Simulation summary

Crystal & Case & Theory & Remark & Net Ru growth per cycle (200 °C) [atoms/nm²] & Net Ru growth per cycle (300 °C) [atoms/nm²] \\
\hline
thermal ALD of Ru on Ru(0001) from Ru(cod)(CO)3, then O2, then CH3OH & doses: 10 Pa for 2 s then 100 Pa for 10 s then 100 Pa for 10 s, with 5 s purges, cod: 1,5-cyclooctadiene & a mean-field microkinetic model on RPBE//rev-vdW-DF2 (worse than guessing on published processes) & this model missed its lab check; the model has no sink for the precursor's carbon, so any that stays limits growth; no growth of Ru, with solid C favoured; that may be false, as this functional puts deposition too far uphill & 0.00 & -0.0095 \\